Relaxed structures from a DFT study of B substituting for Si at the coincidence interface of C54 TiSi2(001) with N-terminated TiN(111)

They can include metastable forms and reference structures, such as a clean host or a free molecule. Learned potentials proposed many of the starting structures, and made any amorphous part.

A slab (BN76Si79Ti97), relaxed in r2SCAN with the first 59 atoms held:
253
Lattice="11.873 4.1324 0 2.3153 12.3972 0 0 0 33.91" pbc="T T F"
Ti 6.746 12.921 12.448
Ti 1.578 0.713 12.522
Ti 6.043 2.951 12.542
Ti 7.681 5.336 12.515
Ti 4.798 5.538 12.549
Ti 12.162 7.48 12.549
Ti 9.275 7.725 12.517
Ti 6.421 7.929 12.505
Ti 3.5 8.15 12.505
Ti 7.993 10.312 12.549
Ti 5.175 10.5 12.481
Ti 3.167 3.127 12.57
Ti 10.599 5.1 12.567
Ti 1.856 5.755 12.616
Ti 10.864 10.109 12.579
Ti 2.295 10.737 12.608
Ti 12.488 12.507 12.615
Ti 9.603 12.75 12.583
Ti 11.27 15.127 12.567
N 4.554 2.164 13.589
N 1.678 2.338 13.645
N 10.671 6.753 13.614
N 7.794 7.007 13.595
N 2.052 7.411 13.627
N 6.182 4.607 13.705
N 6.521 9.55 13.667
N 10.901 11.841 13.749
N 5.36 12.186 13.702
N 9.073 4.479 13.825
N 9.327 9.389 13.814
N 3.772 9.729 13.78
N 8.017 12.063 13.768
N 2.46 12.357 13.805
N 9.78 14.42 13.758
N 12.162 9.112 13.855
N 12.675 14.261 13.866
N 3.288 4.793 14.218
N 4.884 7.175 14.187
Si 6.691 12.444 15.05
Si 4.202 8.616 15.145
Ti 4.228 11.303 15.128
Ti 9.151 11.1 15.164
Ti 4.386 2.995 15.349
Si 9.044 5.598 15.298
Si 4.327 5.831 15.348
Ti 6.818 7.095 15.321
Ti 11.35 15.359 15.311
Si 1.913 1.937 15.376
Si 6.701 4.378 15.406
Ti 11.506 7.205 15.37
Si 9.211 8.439 15.38
Si 6.61 9.917 15.395
Si 11.436 12.152 15.444
Si 13.279 13.705 15.445
Si 9.079 14.273 15.39
Si 11.72 4.642 15.452
Ti 1.909 7.104 15.523
Si 11.635 9.757 15.483
Si 2.072 4.324 15.581
N 0.057 0.026 6.519
N 4.558 2.206 6.512
N 1.672 2.425 6.52
N 9.057 4.37 6.523
N 6.173 4.59 6.523
N 3.288 4.813 6.53
N 10.67 6.77 6.522
N 7.788 6.981 6.512
N 4.901 7.196 6.518
N 2.019 7.417 6.542
N 12.283 9.168 6.538
N 9.409 9.379 6.518
N 6.522 9.592 6.503
N 3.632 9.807 6.517
N 11.026 11.769 6.539
N 8.145 11.99 6.509
N 5.254 12.208 6.5
N 12.634 14.158 6.536
N 9.763 14.379 6.526
Ti 3.053 1.476 7.331
Ti 12.047 5.822 7.349
Ti 9.166 6.039 7.343
Ti 6.284 6.261 7.342
Ti 7.902 8.651 7.332
Ti 5.017 8.867 7.332
Ti 9.516 11.044 7.347
Ti 6.636 11.263 7.318
Ti 3.754 11.476 7.332
Ti 8.251 13.658 7.337
Ti 7.55 3.651 7.351
Ti 4.666 3.869 7.351
Ti 1.787 4.086 7.361
Ti 3.4 6.478 7.363
Ti 10.783 8.431 7.354
Ti 2.137 9.083 7.37
Ti 12.396 10.826 7.383
Ti 11.133 13.433 7.368
Ti 12.748 15.825 7.355
N 1.56 0.751 8.874
N 6.064 2.924 8.876
N 3.172 3.152 8.881
N 10.56 5.099 8.886
N 7.687 5.312 8.88
N 4.786 5.532 8.894
N 1.904 5.752 8.906
N 12.167 7.501 8.886
N 9.288 7.711 8.881
N 6.401 7.917 8.867
N 3.519 8.138 8.885
N 10.9 10.106 8.91
N 8.029 10.32 8.867
N 5.136 10.54 8.857
N 2.256 10.748 8.89
N 12.513 12.495 8.912
N 9.646 12.714 8.891
N 6.759 12.938 8.865
N 11.265 15.103 8.9
Ti 4.561 2.232 10.019
Ti 1.671 2.424 10.043
Ti 9.066 4.371 10.034
Ti 10.677 6.762 10.037
Ti 7.778 6.968 10.023
Ti 4.897 7.192 10.023
Ti 9.405 9.376 10.03
Ti 6.518 9.589 10.017
Ti 3.638 9.8 10.035
Ti 8.145 11.987 10.008
Ti 5.249 12.2 9.986
Ti 9.763 14.39 10.037
Ti 6.174 4.595 10.07
Ti 3.294 4.815 10.069
Ti 2.022 7.401 10.095
Ti 12.288 9.165 10.065
Ti 11.026 11.773 10.091
Ti 2.378 12.409 10.06
Ti 12.65 14.152 10.068
N 6.644 11.252 11.228
N 3.058 1.486 11.259
N 7.57 3.651 11.299
N 4.665 3.881 11.309
N 1.793 4.09 11.32
N 12.067 5.813 11.29
N 9.186 6.041 11.294
N 6.272 6.252 11.291
N 3.397 6.466 11.327
N 10.784 8.45 11.298
N 7.893 8.651 11.267
N 5.026 8.847 11.256
N 2.135 9.081 11.327
N 9.499 11.059 11.322
N 3.772 11.46 11.295
N 11.13 13.45 11.332
N 8.259 13.67 11.264
N 12.772 15.82 11.327
N 12.388 10.828 11.353
Ti 3.1 9.147 17.368
Si 7.863 11.911 17.409
Ti 5.546 13.328 17.418
Ti 10.286 5.041 17.466
Ti 5.53 5.077 17.509
Si 3.237 6.413 17.526
Si 5.502 7.815 17.488
Ti 7.899 9.166 17.451
Si 10.285 10.54 17.512
Si 5.527 10.665 17.48
Si 3.075 11.864 17.453
Ti 10.244 13.302 17.455
Si 12.653 14.778 17.511
Si 0.86 2.339 17.598
Si 5.588 2.341 17.589
Si 3.19 3.64 17.583
Si 7.854 3.65 17.559
Si 7.985 6.455 17.564
Si 10.255 7.727 17.561
Ti 12.716 9.176 17.652
Si 12.583 11.85 17.684
Ti 0.822 0.857 19.634
Si 10.189 3.664 19.649
Ti 3.188 5.051 19.649
Si 3.183 7.777 19.597
Ti 5.538 9.2 19.619
Ti 10.309 9.169 19.62
Si 3.201 10.555 19.561
Si 7.895 10.596 19.613
Si 10.239 11.911 19.639
Si 3.224 2.271 19.715
Si 0.824 3.582 19.713
Si 5.463 3.635 19.714
Ti 7.891 5.058 19.718
Si 10.333 6.42 19.679
Si 5.538 6.507 19.675
Si 7.899 7.803 19.659
Si 5.473 11.908 19.665
Ti 7.864 13.293 19.651
Ti 12.605 13.358 19.652
Si 10.236 14.729 19.686
Si 12.752 10.599 19.762
Si 2.122 8.645 21.59
Si 9.193 10.002 21.628
Si 11.409 5.463 21.722
Si 11.57 8.645 21.673
Si 4.314 9.953 21.737
Ti 13.779 15.334 21.739
Si 2.022 5.477 21.825
Si 6.649 5.846 21.816
Ti 9.116 7.153 21.836
Si 6.69 8.469 21.753
Si 4.278 12.496 21.821
Si 9.068 12.616 21.795
Si 6.539 13.712 21.807
Si 11.393 14.039 21.846
Ti 1.969 2.863 21.927
Ti 6.667 3.014 21.918
Si 9.108 4.402 21.863
Si 4.348 4.57 21.88
Ti 6.755 11.146 21.919
Ti 11.51 11.27 21.878
Ti 4.312 7.186 21.978
B 8.033 9.293 23.118
Si 11.465 7.065 23.374
Si 1.866 7.229 23.448
Si 4.205 2.846 23.554
Si 6.794 4.731 23.842
Si 2.178 9.771 23.815
Ti 9.476 11.149 23.91
Si 9.3 13.763 23.862
Si 9.047 5.721 24.048
Ti 6.921 7.377 24.043
Si 5.019 9.489 24.023
Si 11.792 9.731 23.954
Si 11.654 12.829 24.027
Si 9.49 8.35 24.146
Ti 11.362 15.443 24.066
Ti 2.898 5.03 24.216
Ti 5.332 12.67 24.196
Si 13.935 16.28 24.159
Si 1.851 2.748 24.564
Si 7.118 10.463 24.664
Ti 3.36 8.002 25.324
Ti 5.92 3.044 25.408
Si 5.04 5.795 25.405
Si 7.686 12.871 25.532
Si 3.64 10.77 25.631
Ti 11.565 7.908 25.709
Si 0.962 0.966 25.865
Ti 10.283 4.889 26.128
Ti 7.45 5.344 26.12
Ti 10.266 13.01 26.095
Ti 12.958 14.343 26.066
Si 9.083 7.195 26.166
Si 10.877 10.37 26.234
Si 12.727 11.898 26.334
Si 8.536 10.859 26.579
Si 8.412 3.095 26.694

A slab (N76Si80Ti97), relaxed in r2SCAN with the first 59 atoms held:
253
Lattice="11.873 4.1324 0 2.3153 12.3972 0 0 0 33.91" pbc="T T F"
Ti 6.746 12.921 12.448
Ti 1.578 0.713 12.522
Ti 6.043 2.951 12.542
Ti 7.681 5.336 12.515
Ti 4.798 5.538 12.549
Ti 12.162 7.48 12.549
Ti 9.275 7.725 12.517
Ti 6.421 7.929 12.505
Ti 3.5 8.15 12.505
Ti 7.993 10.312 12.549
Ti 5.175 10.5 12.481
Ti 3.167 3.127 12.57
Ti 10.599 5.1 12.567
Ti 1.856 5.755 12.616
Ti 10.864 10.109 12.579
Ti 2.295 10.737 12.608
Ti 12.488 12.507 12.615
Ti 9.603 12.75 12.583
Ti 11.27 15.127 12.567
N 4.554 2.164 13.589
N 1.678 2.338 13.645
N 10.671 6.753 13.614
N 7.794 7.007 13.595
N 2.052 7.411 13.627
N 6.182 4.607 13.705
N 6.521 9.55 13.667
N 10.901 11.841 13.749
N 5.36 12.186 13.702
N 9.073 4.479 13.825
N 9.327 9.389 13.814
N 3.772 9.729 13.78
N 8.017 12.063 13.768
N 2.46 12.357 13.805
N 9.78 14.42 13.758
N 12.162 9.112 13.855
N 12.675 14.261 13.866
N 3.288 4.793 14.218
N 4.884 7.175 14.187
Si 6.691 12.444 15.05
Si 4.202 8.616 15.145
Ti 4.228 11.303 15.128
Ti 9.151 11.1 15.164
Ti 4.386 2.995 15.349
Si 9.044 5.598 15.298
Si 4.327 5.831 15.348
Ti 6.818 7.095 15.321
Ti 11.35 15.359 15.311
Si 1.913 1.937 15.376
Si 6.701 4.378 15.406
Ti 11.506 7.205 15.37
Si 9.211 8.439 15.38
Si 6.61 9.917 15.395
Si 11.436 12.152 15.444
Si 13.279 13.705 15.445
Si 9.079 14.273 15.39
Si 11.72 4.642 15.452
Ti 1.909 7.104 15.523
Si 11.635 9.757 15.483
Si 2.072 4.324 15.581
N 0.057 0.026 6.52
N 4.558 2.206 6.512
N 1.672 2.425 6.52
N 9.057 4.37 6.523
N 6.173 4.59 6.523
N 3.288 4.813 6.53
N 10.67 6.77 6.522
N 7.788 6.982 6.512
N 4.9 7.196 6.518
N 2.02 7.417 6.542
N 12.283 9.168 6.538
N 9.409 9.379 6.518
N 6.522 9.592 6.503
N 3.632 9.807 6.517
N 11.026 11.769 6.539
N 8.145 11.99 6.509
N 5.254 12.208 6.5
N 12.634 14.158 6.536
N 9.763 14.379 6.526
Ti 3.053 1.476 7.331
Ti 12.047 5.822 7.35
Ti 9.166 6.039 7.343
Ti 6.284 6.261 7.342
Ti 7.902 8.651 7.332
Ti 5.017 8.867 7.332
Ti 9.516 11.044 7.347
Ti 6.636 11.263 7.318
Ti 3.754 11.476 7.332
Ti 8.251 13.658 7.337
Ti 7.55 3.651 7.351
Ti 4.666 3.869 7.351
Ti 1.787 4.086 7.361
Ti 3.4 6.478 7.363
Ti 10.783 8.431 7.354
Ti 2.137 9.083 7.37
Ti 12.396 10.827 7.383
Ti 11.133 13.433 7.368
Ti 12.748 15.825 7.355
N 1.56 0.751 8.874
N 6.064 2.924 8.876
N 3.171 3.152 8.881
N 10.56 5.099 8.886
N 7.687 5.312 8.88
N 4.786 5.532 8.894
N 1.904 5.752 8.906
N 12.167 7.501 8.886
N 9.288 7.712 8.881
N 6.401 7.917 8.867
N 3.519 8.138 8.885
N 10.9 10.107 8.91
N 8.029 10.32 8.868
N 5.136 10.54 8.857
N 2.256 10.748 8.89
N 12.513 12.495 8.912
N 9.646 12.714 8.891
N 6.759 12.938 8.865
N 11.266 15.103 8.9
Ti 4.561 2.233 10.019
Ti 1.671 2.424 10.042
Ti 9.066 4.371 10.035
Ti 10.677 6.762 10.038
Ti 7.778 6.968 10.023
Ti 4.897 7.192 10.023
Ti 9.406 9.376 10.03
Ti 6.518 9.589 10.017
Ti 3.638 9.8 10.035
Ti 8.146 11.988 10.008
Ti 5.249 12.2 9.985
Ti 9.764 14.391 10.037
Ti 6.175 4.596 10.07
Ti 3.294 4.816 10.069
Ti 2.022 7.402 10.095
Ti 12.288 9.165 10.065
Ti 11.026 11.773 10.091
Ti 2.378 12.409 10.06
Ti 12.65 14.153 10.068
N 6.644 11.252 11.228
N 3.058 1.486 11.259
N 7.57 3.651 11.299
N 4.665 3.881 11.309
N 1.793 4.089 11.32
N 12.067 5.813 11.29
N 9.186 6.042 11.294
N 6.273 6.253 11.291
N 3.397 6.466 11.327
N 10.784 8.451 11.299
N 7.893 8.651 11.267
N 5.026 8.847 11.256
N 2.135 9.081 11.327
N 9.499 11.059 11.322
N 3.772 11.46 11.295
N 11.129 13.45 11.332
N 8.259 13.67 11.263
N 12.772 15.82 11.328
N 12.389 10.828 11.353
Ti 3.1 9.149 17.366
Ti 7.902 9.165 17.443
Si 3.077 11.874 17.449
Si 7.859 11.902 17.432
Ti 5.543 13.331 17.412
Ti 10.286 5.04 17.459
Ti 5.528 5.07 17.505
Si 3.234 6.414 17.525
Si 5.506 7.813 17.482
Si 10.287 10.543 17.523
Si 5.532 10.667 17.478
Ti 10.244 13.296 17.46
Si 12.648 14.775 17.509
Si 0.862 2.342 17.603
Si 5.588 2.323 17.598
Si 3.19 3.639 17.585
Si 7.85 3.638 17.557
Si 7.989 6.45 17.552
Si 10.261 7.74 17.571
Ti 12.715 9.178 17.651
Si 12.579 11.849 17.687
Si 3.175 10.564 19.545
Ti 0.837 0.858 19.645
Si 10.201 3.667 19.641
Ti 3.189 5.058 19.646
Si 3.18 7.783 19.586
Si 7.908 7.779 19.631
Ti 5.545 9.197 19.605
Ti 10.3 9.183 19.65
Si 7.944 10.582 19.612
Si 5.453 11.918 19.642
Si 3.225 2.275 19.723
Si 0.828 3.597 19.712
Si 5.468 3.632 19.709
Ti 7.901 5.05 19.704
Si 10.349 6.412 19.665
Si 5.55 6.503 19.662
Si 10.217 11.899 19.669
Ti 7.862 13.285 19.688
Ti 12.598 13.356 19.652
Si 10.241 14.72 19.692
Si 12.734 10.598 19.767
Si 2.108 8.631 21.583
Si 11.436 5.473 21.718
Si 6.806 8.502 21.739
Si 11.572 8.642 21.68
Si 4.292 9.97 21.676
Ti 13.779 15.33 21.73
Si 9.136 4.396 21.847
Si 2.013 5.485 21.813
Si 6.641 5.812 21.799
Ti 9.131 7.126 21.799
Si 9.101 9.855 21.814
Ti 6.716 11.185 21.793
Si 6.536 13.743 21.837
Ti 1.962 2.886 21.927
Ti 6.678 3.005 21.912
Si 4.353 4.57 21.861
Ti 4.316 7.19 21.929
Ti 11.488 11.272 21.889
Si 4.284 12.486 21.917
Si 9.058 12.585 21.868
Si 11.386 14.031 21.853
Si 11.385 7.071 23.394
Si 1.809 7.215 23.44
Si 4.264 2.906 23.559
Si 6.905 4.678 23.82
Si 4.92 9.065 23.765
Si 2.108 9.765 23.814
Si 11.611 9.764 23.946
Si 9.345 13.817 23.901
Si 9.114 5.748 24
Ti 6.874 7.256 24.01
Si 9.23 8.543 23.991
Si 7.173 9.809 23.961
Si 11.628 12.794 24.047
Ti 9.334 11.225 24.086
Ti 11.505 15.454 24.069
Ti 2.944 5.077 24.196
Si 2.345 12.144 24.207
Ti 5.373 12.898 24.28
Si 1.796 2.877 24.527
Ti 3.356 7.883 25.304
Ti 5.952 3.125 25.452
Si 5.086 5.731 25.47
Si 3.878 10.548 25.469
Ti 11.529 7.991 25.697
Si 7.832 13.054 25.664
Si 1.024 1.16 25.922
Si 6.702 10.993 25.919
Si 9.081 7.25 26.045
Ti 10.379 4.993 26.061
Ti 7.514 5.385 26.095
Ti 13.092 14.406 26.101
Ti 10.423 13.168 26.185
Si 10.888 10.447 26.277
Si 12.773 11.944 26.36
Si 8.57 3.206 26.719
Si 8.79 11.282 26.994

A slab (BN76Si79Ti97), relaxed in r2SCAN with the first 59 atoms held:
253
Lattice="11.873 4.1324 0 2.3153 12.3972 0 0 0 33.91" pbc="T T F"
Ti 6.746 12.921 12.448
Ti 1.578 0.713 12.522
Ti 6.043 2.951 12.542
Ti 7.681 5.336 12.515
Ti 4.798 5.538 12.549
Ti 12.162 7.48 12.549
Ti 9.275 7.725 12.517
Ti 6.421 7.929 12.505
Ti 3.5 8.15 12.505
Ti 7.993 10.312 12.549
Ti 5.175 10.5 12.481
Ti 3.167 3.127 12.57
Ti 10.599 5.1 12.567
Ti 1.856 5.755 12.616
Ti 10.864 10.109 12.579
Ti 2.295 10.737 12.608
Ti 12.488 12.507 12.615
Ti 9.603 12.75 12.583
Ti 11.27 15.127 12.567
N 4.554 2.164 13.589
N 1.678 2.338 13.645
N 10.671 6.753 13.614
N 7.794 7.007 13.595
N 2.052 7.411 13.627
N 6.182 4.607 13.705
N 6.521 9.55 13.667
N 10.901 11.841 13.749
N 5.36 12.186 13.702
N 9.073 4.479 13.825
N 9.327 9.389 13.814
N 3.772 9.729 13.78
N 8.017 12.063 13.768
N 2.46 12.357 13.805
N 9.78 14.42 13.758
N 12.162 9.112 13.855
N 12.675 14.261 13.866
N 3.288 4.793 14.218
N 4.884 7.175 14.187
Si 6.691 12.444 15.05
Si 4.202 8.616 15.145
Ti 4.228 11.303 15.128
Ti 9.151 11.1 15.164
Ti 4.386 2.995 15.349
Si 9.044 5.598 15.298
Si 4.327 5.831 15.348
Ti 6.818 7.095 15.321
Ti 11.35 15.359 15.311
Si 1.913 1.937 15.376
Si 6.701 4.378 15.406
Ti 11.506 7.205 15.37
Si 9.211 8.439 15.38
Si 6.61 9.917 15.395
Si 11.436 12.152 15.444
Si 13.279 13.705 15.445
Si 9.079 14.273 15.39
Si 11.72 4.642 15.452
Ti 1.909 7.104 15.523
Si 11.635 9.757 15.483
Si 2.072 4.324 15.581
N 0.057 0.026 6.519
N 4.558 2.206 6.512
N 1.672 2.425 6.52
N 9.057 4.37 6.523
N 6.173 4.591 6.523
N 3.288 4.813 6.53
N 10.67 6.77 6.522
N 7.788 6.981 6.512
N 4.901 7.196 6.518
N 2.019 7.417 6.542
N 12.283 9.168 6.538
N 9.409 9.379 6.518
N 6.522 9.592 6.504
N 3.632 9.807 6.517
N 11.026 11.769 6.539
N 8.145 11.99 6.509
N 5.254 12.208 6.5
N 12.634 14.158 6.536
N 9.763 14.379 6.526
Ti 3.053 1.476 7.331
Ti 12.047 5.822 7.35
Ti 9.166 6.039 7.343
Ti 6.284 6.261 7.342
Ti 7.902 8.651 7.332
Ti 5.017 8.867 7.333
Ti 9.516 11.044 7.348
Ti 6.636 11.263 7.318
Ti 3.754 11.476 7.332
Ti 8.251 13.658 7.337
Ti 7.55 3.651 7.351
Ti 4.666 3.869 7.351
Ti 1.787 4.086 7.361
Ti 3.4 6.478 7.363
Ti 10.783 8.431 7.354
Ti 2.137 9.083 7.37
Ti 12.396 10.827 7.383
Ti 11.133 13.433 7.368
Ti 12.748 15.825 7.355
N 1.56 0.751 8.874
N 6.064 2.924 8.876
N 3.172 3.152 8.881
N 10.56 5.099 8.886
N 7.687 5.311 8.88
N 4.786 5.532 8.894
N 1.904 5.752 8.906
N 12.167 7.501 8.886
N 9.288 7.712 8.881
N 6.401 7.917 8.867
N 3.519 8.138 8.885
N 10.9 10.106 8.91
N 8.029 10.32 8.868
N 5.136 10.54 8.858
N 2.256 10.748 8.889
N 12.513 12.495 8.912
N 9.646 12.714 8.891
N 6.759 12.938 8.865
N 11.266 15.103 8.9
Ti 4.561 2.233 10.019
Ti 1.671 2.424 10.042
Ti 9.066 4.371 10.035
Ti 10.677 6.762 10.038
Ti 7.778 6.968 10.024
Ti 4.897 7.191 10.023
Ti 9.405 9.376 10.03
Ti 6.518 9.589 10.017
Ti 3.638 9.8 10.036
Ti 8.145 11.988 10.008
Ti 5.249 12.2 9.986
Ti 9.764 14.391 10.037
Ti 6.174 4.596 10.07
Ti 3.294 4.815 10.069
Ti 2.022 7.401 10.095
Ti 12.288 9.165 10.065
Ti 11.026 11.773 10.091
Ti 2.378 12.409 10.06
Ti 12.65 14.153 10.068
N 6.644 11.252 11.228
N 3.058 1.486 11.259
N 7.57 3.651 11.299
N 4.665 3.881 11.309
N 1.794 4.089 11.32
N 12.067 5.813 11.29
N 9.186 6.041 11.294
N 6.273 6.252 11.291
N 3.397 6.466 11.327
N 10.784 8.451 11.298
N 7.893 8.651 11.267
N 5.026 8.847 11.256
N 2.135 9.081 11.327
N 9.499 11.059 11.322
N 3.772 11.46 11.295
N 11.13 13.45 11.332
N 8.259 13.67 11.264
N 12.772 15.82 11.328
N 12.388 10.828 11.353
Ti 10.286 5.043 17.448
Ti 3.101 9.143 17.36
Ti 7.898 9.172 17.447
Si 3.081 11.868 17.44
Si 7.859 11.901 17.438
Ti 5.545 13.333 17.423
Ti 5.528 5.072 17.51
Si 3.232 6.407 17.528
Si 7.989 6.457 17.548
Si 5.506 7.812 17.475
Si 10.284 10.534 17.532
Si 5.534 10.674 17.477
Ti 10.242 13.295 17.462
Si 12.649 14.773 17.502
Si 0.862 2.349 17.602
Si 5.586 2.336 17.601
Si 3.19 3.639 17.591
Si 7.851 3.64 17.558
Si 10.261 7.75 17.565
Ti 12.718 9.173 17.659
Si 12.578 11.837 17.687
Si 3.201 10.556 19.525
Ti 0.834 0.854 19.621
Si 10.198 3.674 19.614
Si 10.35 6.42 19.637
Si 3.186 7.776 19.589
Si 7.89 7.784 19.625
Ti 5.541 9.193 19.591
Si 7.917 10.597 19.638
Ti 12.608 13.353 19.644
Si 3.222 2.274 19.745
Si 0.838 3.584 19.736
Si 5.462 3.634 19.725
Ti 3.193 5.051 19.66
Ti 7.889 5.062 19.7
Si 5.537 6.51 19.675
Ti 10.296 9.173 19.665
Si 5.483 11.911 19.67
Si 10.232 11.893 19.666
Ti 7.87 13.29 19.68
Si 10.229 14.721 19.693
Si 12.748 10.587 19.774
Si 2.128 8.647 21.579
Si 11.426 5.499 21.691
Si 6.82 8.543 21.74
Si 11.58 8.61 21.698
Si 4.308 9.96 21.663
Ti 13.787 15.345 21.672
Si 9.134 4.392 21.8
Si 2.035 5.481 21.847
Si 6.642 5.848 21.812
Ti 9.138 7.132 21.759
Si 9.105 9.841 21.815
Si 4.277 12.505 21.825
Si 9.083 12.578 21.824
Si 6.574 13.735 21.84
Si 11.406 14.024 21.828
Ti 6.687 3.033 21.933
Si 4.346 4.568 21.901
Ti 6.709 11.161 21.938
Ti 11.523 11.264 21.881
Ti 1.958 2.863 21.988
Ti 4.317 7.204 21.971
Si 11.379 7.032 23.467
Si 1.886 7.248 23.457
Si 4.183 2.88 23.607
Si 5.25 9.468 23.832
Si 2.106 9.848 23.772
Si 6.82 4.76 23.886
Si 9.056 5.747 23.919
Si 11.871 9.704 23.936
Si 9.319 13.786 23.866
Ti 6.907 7.374 24.022
Si 9.242 8.558 23.959
Ti 9.588 11.172 23.978
Si 11.694 12.836 24.032
Ti 11.426 15.445 24.003
Si 13.967 16.391 24.006
Ti 5.446 12.767 24.151
Ti 2.856 5.039 24.281
Si 7.424 10.082 24.609
Si 1.744 2.722 24.657
Ti 3.482 8.053 25.226
Ti 5.961 3.079 25.429
Si 5.121 5.801 25.417
Si 3.793 10.628 25.446
B 8.993 7.218 25.482
Si 7.76 12.937 25.578
Ti 11.16 8.127 25.787
Si 1.087 0.609 25.872
Ti 10.387 5.089 25.966
Ti 7.639 5.561 26.141
Ti 10.345 13.13 26.105
Ti 13.057 14.475 26.062
Si 10.956 10.571 26.33
Si 12.868 12.022 26.317
Si 8.503 3.229 26.598
Si 8.583 10.961 26.608
Si 9.497 7.016 27.369
